Simulation summary

formula, space group, system, method, remark, surface energy [J/m2]
BeSiAsP, "Cc, no. 9", (221) facet, r2SCAN, -, 1.16
KSi2N3, Cmc21, (110) surface, r2SCAN, -, 1.11
NaAg4F5, "I4/m, no. 87", (001) facet, r2SCAN+rVV10, -, 0.48
Mn4Co3, "R-3, no. 148", (02-21) facet, r2SCAN, -, 2.49
phosphorus (P), "C2/m, no. 12", (11-1) facet, r2SCAN+rVV10, -, 0.15
CrB-type VB, Cmcm, (130) surface, r2SCAN, -, 4.06
BiSe2, C2/m, (20-3) surface, r2SCAN+rVV10, may be polar, 0.51
Mn3Pt, "P63/mmc, no. 194", (10-10) facet, r2SCAN, -, 1.84